| formula | case | theory | remark | C_Q (e²qQ/h) of ¹¹⁵In [MHz] |
|---|---|---|---|---|
| amorphous InGaZnO4 with a low mass density of 5.24 g cm⁻³ | In atom (bonded to 6 O; 3.91 Å from the defect) at an O vacancy (charge 0; the missing O was bonded to 1 In, 1 Ga and 2 Zn; nearest metals Ga at 1.5 Å, In at 1.9 Å, Zn at 2.4 Å, Zn at 2.5 Å and Zn at 3.6 Å) | LAK on r2SCAN geometries | such values missed their lab check, which had only other elements; a learned potential made the glass | -260 |
| amorphous phase of In-Ga-Zn-O with 1:2:1 cation stoichiometry | In atom (bonded to 5 O and 1 H; to 5 O without the defect; 1.98 Å from the defect) at interstitial H (charge -1; as H on metal; nearest metals Zn at 1.7 Å, In at 2.0 Å, In at 2.6 Å, Zn at 3.0 Å and Ga at 3.1 Å) | HSE06 on r2SCAN geometries | such values missed their lab check, which had only other elements; a learned potential made the glass; usually not the lowest form at this charge; the sign means little, as η is near 1 | -151 |